First-principles data

* rutile SnO2 (P42/mnm), vacancy of O, net spin 0 μB at charge +2 and 1 μB at charge +1: DD-r²SCAN (remark: such values missed their lab check) vertical photoionization energy (electron release from charge +1) 2.02 eV, vertical emission energy if radiative (hole capture at charge +1) 1.97 eV
* wurtzite AlN (P63mc), C on Al's site, net spin 1 μB at charge -2 and 0 μB at charge -3, in a metastable form at charge -3: HISS (remark: it has rearranged away from the named sites; one charge is never the lowest (negative U); such values missed their lab check) vertical photoionization energy (electron release from charge -3) 2.38 eV, vertical emission energy if radiative (hole capture at charge -3) 4.24 eV